Simulation summary

* Zr15C10N2O3 (space group P-1, No. 2), distant dopant pair: HSE near-Fermi-level density of states (DOS, window half-width ≈ 0.4 eV) 0.239 states/eV per atom
* Li3CeSb2(10-10) surface (space group P-3m1, No. 164), 3.9 Å thick: PET-OMat-S (machine-learned potential) specific surface energy 0.78 J/m²